First-principles data

| formula | space group | functional | volume [Å³ per atom] |
|---|---|---|---|
| Li2PdO3 | C2/m | PBEsol | 9 |